1. ordered Sc₄.₅Al₁.₅N (P3̄m1): r2SCAN meta-GGA energy of formation -0.9 eV per atom
2. Ba2WO5 (Pnma): r²SCAN+rVV10 energy of formation -3.0 eV per atom
3. As4 Cr1 Fe1 (P2/m): r2SCAN meta-GGA energy of formation -0.2 eV per atom
4. Ge2 K2 O6 Zn1 (C222₁): r2SCAN meta-GGA energy of formation -1.9 eV per atom
5. Zn8NiTa15N32 (C2): r2SCAN meta-GGA energy of formation -0.9 eV per atom
6. Ge3As2Se6 (R-3m): r²SCAN+rVV10 energy of formation -0.1 eV per atom
7. Ca1 O8 V3 (P2₁/m): r²SCAN+U energy of formation -2.6 eV per atom
8. Ag1 O48 Pb15 Zr16 (R3): r2SCAN meta-GGA energy of formation -2.7 eV per atom
9. Hf3Ni4As4 (Immm): r2SCAN meta-GGA energy of formation -0.7 eV per atom
10. cubic Pb₂ScTaO₆: HSE06 hybrid DFT energy of formation -2.4 eV per atom
11. Cu1 In3 Sb2 Te2 (P4̄m2): HSE06 hybrid DFT energy of formation -0.3 eV per atom
12. Co2 Fe2 Ge1 (R3̄m): r2SCAN meta-GGA energy of formation -0.2 eV per atom
13. Co2 Cr1 Ti3 (Cmmm): r2SCAN meta-GGA energy of formation -0.2 eV per atom
14. C2 Ge1 V3 (P6₃/mmc): r2SCAN meta-GGA energy of formation -0.5 eV per atom
15. NaTl7Ti8W8O40F8 (Cm): r²SCANh energy of formation -2.6 eV per atom
16. Cu7 Fe1 Lu24 O48 (P1̄): r²SCAN+U energy of formation -3.1 eV per atom
17. Li3Cr2VO6 (C2/m): r²SCAN+U energy of formation -2.4 eV per atom
18. In5 Mg7 (C2/m): r2SCAN meta-GGA energy of formation -0.1 eV per atom
19. La3TmCu28O48 (Fm-3): r²SCAN+U energy of formation -1.0 eV per atom
20. Pr4 Sb3 Se1 (P2/c): r2SCAN meta-GGA energy of formation -1.6 eV per atom
21. Pd6Pt3Cu (P21/m): r2SCAN meta-GGA energy of formation 0.0 eV per atom
22. In5 Ir1 La1 (P4/mmm): r2SCAN meta-GGA energy of formation -0.5 eV per atom
23. Ba3 O9 Sr1 Ta2 (P6₃/mmc): r2SCAN meta-GGA energy of formation -3.3 eV per atom
24. B1 Hf2 N1 (Cmcm): r2SCAN meta-GGA energy of formation -1.3 eV per atom